{"compound": "CsPt2Te3 (0001) surface", "space_group": "P-3m1, #164", "method": "r2SCAN+rVV10", "surface energy [J/m2]": 0.16}
{"compound": "Ac6AsS5", "space_group": "P63/mmc, #194", "method": "r²SCAN", "net spin moment [μ_B/atom]": 0.00}
{"compound": "Re2B3", "space_group": "P-6m2, #187", "method": "r²SCAN", "net spin moment [μ_B/atom]": 0.00}
{"compound": "Sr3SbBr3", "space_group": "I4132, #214", "method": "r²SCAN", "K0 [GPa]": 18}
{"compound": "LiMgPO4 (lithium magnesium phosphate)", "space_group": "R3, #146", "system": "(01-12) facet", "method": "r²SCAN", "remark": "perhaps lowered by a distortion", "surface energy [J/m2]": 1.03}
{"compound": "Nb2O5 (niobium pentoxide)", "space_group": "I4mm, #107", "method": "r²SCAN", "formation energy per atom [eV per atom]": -2.87, "experiment": "Nb2O5 (phase not stated): formation enthalpy = -454 kcal/mol (298 K)"}
{"compound": "B5O6Cl3", "space_group": "R-3c, #167", "method": "HSE06", "net spin moment [μ_B/atom]": 0.00}
{"compound": "Mg9PtAu8Sn5Ge4", "space_group": "I-4m2", "method": "r²SCAN", "mass per unit volume [g cm⁻³]": 8.42, "decomposition energy ΔEd (compound minus competing phases) [meV per atom]": 31, "E_coh [eV per atom]": 3.41, "DOS(EF) [per eV per atom]": 0.36}
{"compound": "ZrSb2 (zirconium diantimonide)", "space_group": "I4/mcm, #140", "system": "(211) facet", "method": "r²SCAN", "electron work function [eV]": 4.85}
{"compound": "Y6Ge17", "space_group": "P63/mcm", "method": "r²SCAN", "net spin moment [μ_B/atom]": 0.00}
{"compound": "KHf2N3", "space_group": "I4/mmm, #139", "method": "r²SCAN", "formation energy per atom [eV per atom]": -1.61}
{"compound": "KY2AgO5", "space_group": "P4/mbm, #127", "system": "v_O^{0}", "method": "r²SCAN", "total magnetic moment change ΔM upon vacancy formation [μB]": 2}